Calculated properties

crystal, symmetry, case, method, remark, result
monoclinic gallium oxide, -, "Ti incorporated on the Ga sublattice complexed with a Ga vacancy defect (Ti_Ga–Vac_Ga), charge +1, spin 1/2, on the Ga site with 4 O at a mean 1.84 Å and the Ga site with 4 O at a mean 1.84 Å, about C2 symmetry, nucleus: Ti with 6 O at 1.86 to 2.05 Å, part of the defect, 3.67 Å from the atom with the most spin", r2SCAN on HSE06 geometries, the ground state is unsure; may be spin-contaminated, net spin on the atom (in its Voronoi cell) 0.024 electrons
bare rutile SnO2(110), -, "ordered monolayer of the sulfonic acid C6H6O3S (R-SO3H → RSO3* + H*, R = phenyl, H* on a surface anion), 4.66 molecules/nm², 2 per cell", rev-vdW-DF2, this kind of calculation missed its lab check; sensitive to the slab's thickness; not every molecule is bonded to the surface, "monolayer thickness (from the uncoated surface's top atom to the molecules', not counting H) 6.4 Å"
ferroelectric orthorhombic hafnium oxide, -, "Al incorporated on the Hf sublattice complexed with Ta incorporated on the Hf sublattice (Al_Hf–Ta_Hf), charge -1, spin 1/2, about C1 symmetry, nucleus: Hf with 7 O at 2.08 to 2.26 Å, 3.36 Å from the atom with the most spin", DD-PBE0 on HSE06 geometries, hardly checked against measurements for such a metal; the electron may be partly the host's own; the isotropic part lacks core polarization, isotropic ¹⁷⁷Hf hyperfine coupling a 14.2 MHz; axial ¹⁷⁷Hf hyperfine coupling b (A∥ = a + 2b) -0.43 MHz
wurtzite ZnO, P63mc, "Cu on Zn's site next to a vacancy of Zn, net spin 2 μB at charge -1 and 1 μB at charge -2, in a metastable form at charge -1", DD-r2SCAN, such values missed their lab check, vertical emission energy if radiative (electron capture at charge -1) 1.00 eV; vertical photoionization energy (electron release from charge -2) 2.50 eV; vertical emission energy if radiative (hole capture at charge -2) 0.85 eV; vertical photoionization energy (hole release from charge -1) 2.35 eV
amorphous In-Ga-Zn oxide (In:Ga:Zn = 5:1:6), -, metal atom (of those within 4 Å) whose 1s level changes most at an O vacancy (charge +2), LAK ΔSCF on r2SCAN geometries, "not checked against measurements; a learned potential made the glass; without the cell's charged background, about 0.2 eV higher per unit of positive charge; some sites aren't minima in HSE06; some sites include a lasting rearrangement of the glass", "core-level In 3d binding-energy shift (relative to its element's mean in the defect-free film, mean over 14 sites where that is In) 0.32 eV; core-level In 3d binding-energy shift (relative to its element's mean in the defect-free film, lowest of 14 sites where that is In) -0.01 eV; core-level In 3d binding-energy shift (relative to its element's mean in the defect-free film, highest of 14 sites where that is In) 0.66 eV; core-level In 3d binding-energy shift (relative to its element's mean in the defect-free film, mean over the 7 sites where it's bonded to 4 O) 0.40 eV; core-level In 3d binding-energy shift (relative to its element's mean in the defect-free film, mean over the 6 sites where it's bonded to 5 O) 0.23 eV"
amorphous InZnO_x (In/Zn = 1/3), -, "O atom (neighbours Zn at 1.86 Å (which has 3 O), Zn at 1.95 Å (4 O), Zn at 2.02 Å (4 O), Zn at 2.12 Å (5 O); 2.69 Å from the defect) at an O vacancy (charge +2; the missing O was bonded to 1 In and 3 Zn; nearest metals Zn at 2.2 Å, Zn at 2.4 Å, Zn at 2.4 Å, In at 2.6 Å and Zn at 3.1 Å)", LAK with a full core hole on r2SCAN geometries, such values missed their lab check; a learned potential made the glass, shift of the onset of the O K-edge absorption (relative to the same atom without the defect) -0.31 eV; shift of the centroid of the O K-edge absorption (relative to the same atom without the defect) 0.56 eV
Ge(100)-(2×1) surface with every surface dimer terminated by one I per atom, -, "etch step (*Ge)2(*GeI)GeI + HF(g) → (*Ge)2GeIF + *GeHI (HF breaking the Ge-Ge dimer bond), 1.28 nm² slab cell", transition-state theory on HSE06-D3(BJ)//r2SCAN+rVV10, r2SCAN+rVV10 missed its lab check on barriers; a lower path may exist, "log10 of the rate of crossing the barrier in s⁻¹ (from the gas at 1 Torr, per free site, 25 °C) -32.1; log10 of the rate of crossing the barrier in s⁻¹ (from the gas at 1 Torr, per free site, 250 °C) -17.0; log10 of the rate of crossing the barrier in s⁻¹ (from the gas at 1 Torr, per free site, 600 °C) -8.9; log10 of the rate constant of crossing the barrier in s⁻¹ (from the adsorbed state, 25 °C) -26.7; log10 of the rate constant of crossing the barrier in s⁻¹ (from the adsorbed state, 250 °C) -10.5"
(0001) surface of β-Si3N4 covered by 6.0 NH2 and 6.0 NH per nm², -, "reaction Ni(CO)4 → Ni(CO)3* + CO (neutral ligand's displacement), in-plane supercell area 1.50 nm²", r2SCAN+rVV10, not checked against measurements, "adsorption energy before reaction (negative if bound) -0.42 eV; reaction energy (from the separated reactants to the separated products) 0.45 eV; reaction energy (from the separated reactants to the separated products, at the best site found) 0.26 eV; reaction energy (from the separated reactants to the adsorbed products, before desorption) 0.36 eV; desorption energy of the gaseous product 0.09 eV"
alpha-cristobalite SiO2 (101) surface carrying 4.9 × 10¹⁴ single silanols/cm², -, "band of the O-H stretch of weakly hydrogen-bonded OH bonded to In and Si (one mode per cell) at the reacting site after the step O-SiMe3* + InMe3 → O-InMe2* + SiMe4 (earlier: SiMe3(NMe2) binds at O-H and loses NMe2 as HNMe2), 1.6 nm² per periodic cell", r2SCAN+rVV10, such values missed their lab check in r2SCAN+rVV10; the product may have lower forms, harmonic wavenumber 3606 cm-1; harmonic wavenumber with D in place of H 2626 cm-1
molybdenum (Mo), No. 229, "cleavage along a (100) plane doped with Ge at Mo sites, 1 Ge per 4 primitive in-plane unit cells (planar density 2.52 × 10¹⁴ cm⁻²), electrically neutral cell, cleaved between layers initially 1.58 Å apart, Ge on the relaxed fracture surface", r2SCAN, r2SCAN probably overstates the clean faces' magnetism, work function (of the face with Ge) 3.7 eV
rutile titanium dioxide, -, "F incorporated on the O sublattice complexed with Mg incorporated on the Ti sublattice (F_O–Mg_Ti), charge 0, spin 1/2, about C1 symmetry, nucleus: O with 1 Mg at 2.06 Å and 2 Ti at 2.06 to 2.11 Å, with the most spin", r2SCAN on HSE06 geometries, this charge is never the stable one, quadrupole coupling eQVzz/h of ¹⁷O -13.0 MHz; net spin on the atom (in its Voronoi cell) 0.799 electrons
gallium nitride (GaN), -, "Be incorporated on the Ga sublattice complexed with Si incorporated on the Ga sublattice (Be_Ga–Si_Ga), charge 0, Cs symmetry, local vibrational mode: the 2nd highest of 9, mainly a stretch of N-Si", HSE06 at r2SCAN's lattice, may lie within the host's longitudinal optical band, harmonic wavenumber 776 cm-1
gas-phase dissociation MoCl5(py) → MoCl4(py) + Cl, -, py: pyridine, B2GP-PLYP-D3(BJ)//ωB97X-D3(BJ), not checked against measurements, bond dissociation energy at 0 K 2.03 eV
amorphous Hf2Si2O5N2, -, "reaction Si-O + NH3 → Si-NH2 + H-O of one molecule with one Si-O bond, at one 1.61 Å bond picked for a low product, with the attacked Si bonded to 3 O and 1 N, and the leaving O to 1 Si and 1 Hf at an angle of 97° to the bond", transition-state theory on r2SCAN+rVV10, "not checked against measurements; a learned potential made the glass; other bonds change too; the search is unsure in glasses with a metal; the highest of 2 saddles; includes the molecule's move from another atom, where it may react more easily; no tunnelling or back reaction", "log10 of the rate constant in s⁻¹ (once the molecule is beside the bond, 400 °C) 4.2; log10 of the rate constant in s⁻¹ (once the molecule is beside the bond, 900 °C) 8.3"
amorphous Ga-Zn oxide (Ga:Zn = 5:1), -, "Ga atom (bonded to 5 O at 1.87 to 2.09 Å), defect-free, quenched sample 3", r2SCAN with semicore states, such values missed their lab check; a learned potential made the glass, quadrupole coupling C_Q of ⁷¹Ga 17.2 MHz
a-ZrSiO4, -, "one Ar atom, at rest in the deepest energy well of a single cell, centered 2.42 Å from the closest atom of the undisturbed matrix, with a closest contact of 2.65 Å between Ar and O", r2SCAN+rVV10, a learned potential made the glass, harmonic wavenumber of the guest with the glass held still (highest mode) 210 cm-1; harmonic wavenumber of the guest with the glass held still (2nd highest mode) 150 cm-1; harmonic wavenumber of the guest with the glass held still (3rd highest mode) 100 cm-1
"In-Ga-Zn oxide (amorphous, 1:2:1 metal atomic ratio)", -, "O atom (neighbours Ga at 1.83 Å (which has 4 O), Zn at 1.89 Å (4 O), In at 2.08 Å (5 O)), defect-free quenched configuration #6, spectral broadening 1 eV, measured ZnO peak used as the energy calibration standard", LAK with a full core hole on r2SCAN geometries, not checked against measurements; a learned potential made the glass, peak cross-section of the O K-edge absorption (the only peak) 0.98 Mb
amorphous InZnO_x (In/Zn = 5/1), -, "In atom (bonded to 5 O; 3.45 Å from the defect) at interstitial H (charge +1; as a hydroxyl; nearest metals Zn at 2.4 Å, In at 2.7 Å, In at 2.8 Å, In at 3.0 Å and In at 3.5 Å)", r2SCAN, "such values missed their lab check, which had only other elements; a learned potential made the glass", quadrupole coupling C_Q of ¹¹⁵In 207 MHz; field-gradient asymmetry η 0.09
4H-silicon carbide, No. 186, "Cl incorporated on the C sublattice complexed with Ti incorporated on the Si sublattice (Cl_C–Ti_Si), ground-state structure at each charge state q", DD-r2SCAN, not checked against measurements, "lowest principal value of the elastic dipole (positive if it expands the crystal) (charge +2, Fermi level at the valence band top) 5.2 eV; middle principal value of the elastic dipole (positive if it expands the crystal) (charge +2, Fermi level at the valence band top) 30.2 eV; highest principal value of the elastic dipole (positive if it expands the crystal) (charge +2, Fermi level at the valence band top) 32.1 eV"
"the aqueous conversion of [La(C3H2O4)2(H2O)7]⁻ (tricapped trigonal prismatic, singlet, ligand bound by 2 carboxyl O) to [La(C3H2O4)2(H2O)6]⁻ (tricapped trigonal prismatic, singlet, ligand bound by 3 carboxyl O)", -, "balanced by liquid water; ligand, in any protonation state: malonate", ωB97M-V/SMD//B3LYP-D4 with no outer waters, not checked against measurements, standard Gibbs energy change at 25 °C -5.0 kJ/mol
reactant complex of the gas-phase reaction MoCp2 + SiH(OSiH3)3 → MoH(Si(OSiH3)3)Cp2, -, triplet; second reactant: a molecular model of a hydride; surface modeled: silica, ωB97X-D3(BJ), -, entropy at 298 K and 1 bar relative to the separated reactants -156.2 J/(mol K); total Hirshfeld charge on the first reactant's atoms 0.02 e; net spin population on the first reactant's atoms 1.97
SiO2 on Si(001), -, "Si dangling bond (backed by three Si, a centre of the Pb family) near the interface, 0.9 Å into the Si from interface 1, total charge 0, reaction: Si• + H2 → Si-H + H", r2SCAN, "one path at one site in one model; the released atom ends up bonded, not free; the products have a lower arrangement; only H's modes are counted; the same calculation in HSE06 missed its lab check", zero-point correction to the forward barrier (with hydrogen) -0.108 eV; zero-point correction to the forward barrier (with deuterium) -0.076 eV; zero-point correction to the reverse barrier (with hydrogen) -0.173 eV; zero-point correction to the reverse barrier (with deuterium) -0.122 eV; zero-point correction to the reaction energy (with hydrogen) 0.065 eV; zero-point correction to the reaction energy (with deuterium) 0.046 eV
Ta substituting for Co at the coincidence interface of Si-terminated CoSi2(111) with N-terminated WC-type TaN(0001), -, "one solute atom per 0.86 nm², matched at 7:12 surface cells, rotated by 10.9°, TaN strained by -2.2% and -2.2%", PBEsol, "the same calculation in r2SCAN missed its lab check; an idealized interface, with no sites tried inside the TaN; may depend strongly on the coverage; a lower structure may exist; the clean interface may be only metastable; the conductor would break within itself first; the fracture surfaces are metastable", Rice-Wang change in the work of separation per solute atom (negative if embrittling) (solute on the TaN fracture surface) -0.21 eV
single W adatom on monolayer h-BN under 3% of biaxial tension, -, -, transition-state theory on r2SCAN+rVV10, "this method missed its lab check on barriers; functionals disagree on its spin; the prefactor is assumed, and may be tenfold off; only a scale, as the barrier is under 3 kT", rate per path of hopping in the easiest direction (25 °C) 4.6e+12 s⁻¹; rate per path of hopping in the easiest direction (100 °C) 6.1e+12 s⁻¹; rate per path of hopping in the easiest direction (250 °C) 9.1e+12 s⁻¹; rate per path of hopping in the easiest direction (400 °C) 1.2e+13 s⁻¹
polar orthorhombic ZrO2 (space group Pca2₁), -, "on a (101) polar-phase template at 0% epitaxial strain, each phase in its own minimum-energy orientation", r2SCAN, not checked against measurements, shortest edge of the pseudocubic cell 5.072 Å; middle edge of the pseudocubic cell 5.097 Å; longest edge of the pseudocubic cell 5.286 Å
zircon-type hafnium silicate, -, "vanadium incorporated on the Si sublattice, using elemental reference phases for the atomic chemical potentials", rev-vdW-DF2 with HSE06 band edges, not checked against measurements, formation energy with Fermi level in mid gap 2.32 eV; most stable charge with Fermi level in mid gap 1 e
amorphous GaZnO_x (Ga/Zn = 1/1), -, "Zn atom (bonded to 4 O; 3.42 Å from the defect) at interstitial H (charge -1; as H on metal; nearest metals Ga at 1.5 Å, Zn at 2.8 Å, Zn at 2.9 Å, Ga at 3.1 Å and Ga at 3.2 Å)", r2SCAN, "not checked against measurements; a learned potential made the glass; usually not the lowest form at this charge; without the cell's charged background, about 0.2 eV higher per unit of positive charge; with the core hole its sign may differ", initial-state Zn 1s binding-energy shift (relative to its element's mean in the defect-free film) -0.31 eV; initial-state Zn 1s binding-energy shift (relative to the same atom without the defect) -0.09 eV
decomposition of surface-bound N2O to surface-bound N2 and O on Ir(111) with 7.8 coadsorbed CO per nm², -, slab cell with a surface area of 1.03 nm², RPBE//rev-vdW-DF2, "not checked against measurements; the layer rearranges into a higher form than its reference, and a lower one may exist", reaction energy (each species adsorbed separately) -2.06 eV
gas-phase reaction Ca(OMe)2 → Ca(OMe) + OMe, -, -, a collision-limit estimate on r2SCAN-D4//PBE0-D3(BJ), not checked against measurements, log10 of an upper bound on the high-pressure rate constant in s⁻¹ (200 °C) -24.7; log10 of an upper bound on the high-pressure rate constant in s⁻¹ (300 °C) -17.4; log10 of an upper bound on the high-pressure rate constant in s⁻¹ (400 °C) -12.2
silicon (Si), -, "substitutional C complexed with substitutional Sb (C_Si–Sb_Si), spin magnetic moments of 1 and 0 μB in charge states 0 and -1, respectively", DD-r2SCAN, such values missed their lab check, emission width at 0 K (hole capture at charge -1) 0.17 eV
a-InGaZnO4, -, "reaction Zn-O + NH3 → Zn-NH2 + H-O of one molecule with one Zn-O bond, typical Zn–O bond of 1.97 Å, with 5 O around the attacked Zn and 1 Ga, 1 Zn and 1 In on the leaving O, at angles of 99° and 126° to the bond", PBE0-D3(BJ) on r2SCAN+rVV10 geometries, a learned potential made the glass, "calculated gap of the cell at Γ (before the molecule comes) 3.24 eV; calculated gap of the cell at Γ (with the molecule beside it, before it reacts) 3.30 eV"
Al(C2H5)2Cp adsorbed on Al-terminated NiAl(100), -, -, rev-vdW-DF2, "this method missed its lab check; an adsorbate's ring lies on the surface, and has nearly left its metal", "formation energy (against Al(C2H5)2Cp(g)) -2.90 eV; formation energy (against Al(s), CH4(g) and H2(g)) 5.73 eV"